First-principles data

Task: estimate the PBE0-D3(BJ)/SMD//B3LYP-D4 result for Ge–Si bond cleavage in GeH(OH)2-SiH3 (a cluster model of SiGe) by aqueous F⁻ in the presence of NH4⁺ (with 3 extra water molecules treated explicitly, 1 mol L⁻¹ preassembled etchant, via an associative pathway) (remark: this method missed its lab check).
Answer: G_rel of the product complex (25 °C, reference: infinitely separated reactants) 29.7 kJ mol⁻¹

Task: estimate the ωB97M-V/SMD//B3LYP-D4 result for aqueous Ti–N bond cleavage by HF and H3O⁺ in the Ti(OH)3-NH2 cluster model of an oxidized titanium nitride surface (3 more waters included explicitly, 1 mol dm⁻³ etchant with its components already associated, metal first takes up the new ligand) (remark: this method missed its lab check; includes the metal's uptake of water; the metal may hold too few waters).
Answer: G_rel of the product complex (25 °C, reference: infinitely separated reactants) -106.1 kJ mol⁻¹

Task: estimate the PBE0-D3(BJ)/SMD//B3LYP-D4 result for hydrolytic Si–N scission mediated by aqueous NH3 in a Si(NHSiH3)F2-NHSiH3 cluster representing silicon nitride (with 3 extra explicit water molecules and 1 M etchant, via an associative route) (remark: this method missed its lab check).
Answer: G_rel of the product complex (25 °C, reference: infinitely separated reactants) -37.9 kJ mol⁻¹

Task: estimate the r²SCAN-D4/SMD//B3LYP-D4 result for the reaction of HCl with AlCl2(H2O)–PH2 (model compound for AlP) that cleaves the Al–P linkage in aqueous solution (3 more waters included explicitly, 1 mol dm⁻³ etchant with its components already associated, metal first takes up the new ligand) (remark: this method missed its lab check; includes the metal's uptake of water; the metal may hold too few waters).
Answer: G_rel of the product complex (25 °C, reference: infinitely separated reactants) -87.6 kJ mol⁻¹

Q: What does ωB97M-V/SMD//B3LYP-D4 give for the reaction of the OH⁻ anion with Si(OH)3–N(CH3)SiH3 (model compound for SiCN) that cleaves the Si–N linkage in water (with 3 extra explicit water molecules and 1 M etchant, via an associative route) (remark: this method missed its lab check)?
A: The G_rel of the product complex (25 °C, reference: infinitely separated reactants) is -44.4 kJ mol⁻¹.

Q: What does ωB97M-V/C-PCM//B3LYP-D4 give for the aqueous cleavage of the Si-O bond of Si(OH)3-OAs(OH)2 (a cluster model of arsenic-doped oxide) by two HF (3 further explicit waters, etchant at 1 mol/L, its parts already together, associative path) (remark: this method missed its lab check)?
A: The G_rel of the product complex (25 °C, reference: infinitely separated reactants) is 6.4 kJ mol⁻¹.

Q: What does LC-ωPBE-D3(BJ)/SMD//B3LYP-D4 give for Ge–Ge bond scission in GeH(OH)2-GeH3 (Ge cluster model) by aqueous OH⁻ in the presence of N(CH3)4⁺ (with 3 extra water molecules treated explicitly, 1 mol L⁻¹ preassembled etchant, via an associative pathway) (remark: this method missed its lab check)?
A: The G_rel of the product complex (25 °C, reference: infinitely separated reactants) is -2.1 kJ mol⁻¹.

Q: What does ωB97M-V/SMD//B3LYP-D4 give for the breaking of the Ta-O bond in a cluster model of Ta2O5, TaO(OH)2-OTaO(OH)2, by HF with H3O⁺ participation in the aqueous phase (3 more waters included explicitly, 1 mol dm⁻³ etchant with its components already associated, metal first takes up the new ligand) (remark: this method missed its lab check; includes the metal's uptake of water; the metal may hold too few waters; forms with a further bridge, which can be much lower, were left out)?
A: The G_rel of the product complex (25 °C, reference: infinitely separated reactants) is -128.5 kJ mol⁻¹.

Q: What does ωB97M-V/SMD//B3LYP-D4 give for the aqueous cleavage of the Si-Si bond of Si(OH)F-Si on an edge of a ten-atom cage cut from silicon and capped with H, as on a (100) face (a cluster model of silicon) by acid hydrolysis with H3O⁺ (with 3 extra explicit water molecules and 1 M etchant, via an associative route) (remark: this method missed its lab check; probably too high, as the hydronium must stay beside the bond)?
A: The G_rel of the product complex (25 °C, reference: infinitely separated reactants) is -52.4 kJ mol⁻¹.

Task: estimate the LC-ωPBE-D3(BJ)/SMD//B3LYP-D4 result for hydrolysis of the Si–N bond in the silicon nitride cluster model SiF3-NHSi(NH2)3 by water in aqueous solution (extra explicit H2O: 3, medium: pure water, mechanism: associative) (remark: this method missed its lab check).
Answer: G_rel of the product complex (25 °C, reference: infinitely separated reactants) -52.9 kJ mol⁻¹

Task: estimate the ωB97M-V/C-PCM//B3LYP-D4 result for NH4⁺-assisted Si–Ge cleavage by aqueous HF2⁻ in the SiH2(OH)-GeH3 model of SiGe (with 3 extra water molecules treated explicitly, 1 mol L⁻¹ preassembled etchant, via an associative pathway) (remark: this method missed its lab check).
Answer: G_rel of the product complex (25 °C, reference: infinitely separated reactants) -88.4 kJ mol⁻¹

Task: estimate the ωB97M-V/C-PCM//B3LYP-D4 result for the aqueous cleavage of the Si-H bond of SiH2(NH2)-H (a cluster model of hydrogen-rich nitride or polysilazane) by HF (3 further explicit waters, etchant at 1 mol/L, associative path) (remark: this method missed its lab check).
Answer: G_rel of the product complex (25 °C, reference: infinitely separated reactants) -128.4 kJ mol⁻¹